Calculated properties

Crystal; System; Method; Remark; Change in surface-normal dipole per cell with products adsorbed vs. the pre-reaction surface (outward positive) [e Å]
α-cristobalite SiO2(101) with 4.9 OCH3 per nm²; etch step (*O)3Si(OCH3) + HF(g) → (*O)2SiF(OCH3) + *OH (HF breaking the Si-O back bond), 1.63 nm² cell; r2SCAN+rVV10; the product has a lower form; 0.04